First-principles data

SrZn2O3 (Cmc21, orthorhombic) was studied in the RPA on formation and cohesion (on r2SCAN's orbitals), where its formation energy by the RPA equals -2.15 eV per atom and its cohesive energy by the RPA equals 4.00 eV per atom.
Ti3Fe2Be (P4/mmm, tetragonal) was studied in the RPA on formation and cohesion (on r2SCAN's orbitals) (remark: from hcp Ti), where its formation energy by the RPA equals -0.313 eV per atom.
Within the RPA on formation and cohesion (on r2SCAN's orbitals), calcium carbide (CaC2) (I4/mmm, tetragonal) is found to have a formation energy by the RPA of -0.23 eV per atom and a cohesive energy by the RPA of 5.48 eV per atom. Measurements on CaC2 (I4/mmm) find a formation enthalpy of -62.7 kJ/mol (298 K).
NbCoAs (Pnma, orthorhombic) was studied in the RPA on formation and cohesion (on r2SCAN's orbitals) (remark: from ferromagnetic hcp Co), where its formation energy by the RPA equals -0.54 eV per atom.
Y2CSe (R-3m, rhombohedral) was studied in the RPA on formation and cohesion (on r2SCAN's orbitals), where its formation energy by the RPA equals -1.46 eV per atom and its cohesive energy by the RPA equals 5.96 eV per atom.
Within the RPA on formation and cohesion (on r2SCAN's orbitals), cadmium cyanamide (CdCN2) (R-3m, rhombohedral) is found to have a formation energy by the RPA of 0.11 eV per atom and a cohesive energy by the RPA of 4.31 eV per atom.
Zr2Ir6B (Fm-3m) was studied in the RPA on formation and cohesion (on r2SCAN's orbitals) (remark: from hcp Zr), where its formation energy by the RPA equals -0.85 eV per atom.
CoNiSi4 (P4/mmm, tetragonal) was studied in the RPA on formation and cohesion (on r2SCAN's orbitals) (remark: from ferromagnetic hcp Co), where its formation energy by the RPA equals -0.33 eV per atom.
silicon dicarbodiimide (Si(CN2)2) (Pn-3m, cubic) was studied in the RPA on formation and cohesion (on r2SCAN's orbitals), where its formation energy by the RPA equals -0.03 eV per atom and its cohesive energy by the RPA equals 5.43 eV per atom.
strontium aluminate (SrAl2O4) (C2, monoclinic) was studied in the RPA on formation and cohesion (on r2SCAN's orbitals), where its formation energy by the RPA equals -3.38 eV per atom and its cohesive energy by the RPA equals 5.92 eV per atom. In the lab, SrAl2O4 (P21) shows a formation enthalpy of -2340.5 kJ/mol (298 K).
Within the RPA on formation and cohesion (on r2SCAN's orbitals), SrCa2Ti2O7 (I4/mmm, tetragonal) (remark: from hcp Ti) is found to have a formation energy by the RPA of -3.343 eV per atom.
Sr2Bi (I4/mmm, tetragonal) was studied in the RPA on formation and cohesion (on r2SCAN's orbitals), where its formation energy by the RPA equals -0.91 eV per atom and its cohesive energy by the RPA equals 2.77 eV per atom.
BaSrCeHfO6 (P-1, triclinic) was studied in the RPA on formation and cohesion (on r2SCAN's orbitals), where its formation energy by the RPA equals -3.51 eV per atom.
lithium borohydride monoammoniate (Li(NH3)BH4) (P212121, orthorhombic) was studied in the RPA on formation and cohesion (on r2SCAN's orbitals), where its formation energy by the RPA equals -0.345 eV per atom and its cohesive energy by the RPA equals 3.15 eV per atom.
NiAs-type IrSn (P63/mmc, hexagonal) was studied in the RPA on formation and cohesion (on r2SCAN's orbitals) (remark: from white Sn), where its formation energy by the RPA equals -0.323 eV per atom.
Within the RPA on formation and cohesion (on r2SCAN's orbitals), calcium oxide (CaO) is found to have a formation energy by the RPA of -3.24 eV per atom and a cohesive energy by the RPA of 5.24 eV per atom. When it is measured, the formation enthalpy is -634.9 kJ/mol (cubic, 298 K) and the cohesive energy is 254 kcal/mol, or 5.51 eV per atom.
V4AlC3 MAX phase (P63/mmc, hexagonal) was studied in the RPA on formation and cohesion (on r2SCAN's orbitals), where its formation energy by the RPA equals -0.56 eV per atom.
alpha-tin monosulfide (Pnma, orthorhombic) was studied in the RPA on formation and cohesion (on r2SCAN's orbitals) (remark: from white Sn), where its formation energy by the RPA equals -0.548 eV per atom. When it is measured, the formation enthalpy is -102 kJ/mol.
Within the RPA on formation and cohesion (on r2SCAN's orbitals), orthorhombic lanthanum gallate is found to have a formation energy by the RPA of -2.96 eV per atom.
Within the RPA on formation and cohesion (on r2SCAN's orbitals), Fe4Al3Si (I4/mmm, tetragonal) is found to have a formation energy by the RPA of -0.182 eV per atom and a cohesive energy by the RPA of 4.06 eV per atom.
ScNi4Sn (F-43m, cubic) was studied in the RPA on formation and cohesion (on r2SCAN's orbitals) (remark: from white Sn), where its formation energy by the RPA equals -0.41 eV per atom.
Within the RPA on formation and cohesion (on r2SCAN's orbitals), L12 TiPt3 (Pm-3m) (remark: from hcp Ti) is found to have a formation energy by the RPA of -0.883 eV per atom.
La3YO6 (R-3) was studied in the RPA on formation and cohesion (on r2SCAN's orbitals), where its formation energy by the RPA equals -3.67 eV per atom.
LaRhGe (P21/c, monoclinic) was studied in the RPA on formation and cohesion (on r2SCAN's orbitals), where its formation energy by the RPA equals -0.843 eV per atom.
Within the RPA on formation and cohesion (on r2SCAN's orbitals), Sc3Se4 (Cmmm, orthorhombic) is found to have a formation energy by the RPA of -1.90 eV per atom and a cohesive energy by the RPA of 4.94 eV per atom.
Within the RPA on formation and cohesion (on r2SCAN's orbitals), LaNi3Rh2 (P6/mmm, hexagonal) is found to have a formation energy by the RPA of -0.218 eV per atom.
Within the RPA on formation and cohesion (on r2SCAN's orbitals), ilmenite-type cadmium metagermanate is found to have a formation energy by the RPA of -1.67 eV per atom and a cohesive energy by the RPA of 4.12 eV per atom.
TiRh (P4/mmm, tetragonal) was studied in the RPA on formation and cohesion (on r2SCAN's orbitals) (remark: from hcp Ti), where its formation energy by the RPA equals -0.74 eV per atom. Experimentally, TiRh (phase not stated) has a formation enthalpy of -143 kJ/mol (calorimetry at 1400 K, high-temperature mixing calorimetry).
Within the RPA on formation and cohesion (on r2SCAN's orbitals), Sc3SbTe3 (Pmmm) is found to have a formation energy by the RPA of -1.26 eV per atom and a cohesive energy by the RPA of 4.28 eV per atom.
inverse Heusler Fe2CoAl was studied in the RPA on formation and cohesion (on r2SCAN's orbitals) (remark: from ferromagnetic hcp Co), where its formation energy by the RPA equals -0.214 eV per atom.
CuAlSeS (Pmm2, orthorhombic) was studied in the RPA on formation and cohesion (on r2SCAN's orbitals), where its formation energy by the RPA equals -0.92 eV per atom and its cohesive energy by the RPA equals 3.82 eV per atom.
Within the RPA on formation and cohesion (on r2SCAN's orbitals), BaSrNI (R-3m, rhombohedral) is found to have a formation energy by the RPA of -1.26 eV per atom and a cohesive energy by the RPA of 3.58 eV per atom.